Calculated properties

A Ga atom (bonded to 4 O; 2.57 Å from the defect) at an O vacancy (charge +2; the missing O was bonded to 2 Ga and 1 Zn; nearest metals Zn at 1.6 Å, Ga at 2.3 Å, Ga at 2.3 Å, Ga at 2.6 Å and Ga at 3.2 Å) in amorphous InGaZnO4 was studied in r2SCAN meta-GGA (remark: such values missed their lab check; a learned potential made the glass), where its ⁷¹Ga quadrupole coupling constant (C_Q) equals 26.0 MHz and its electric-field-gradient (EFG) asymmetry η equals 0.21.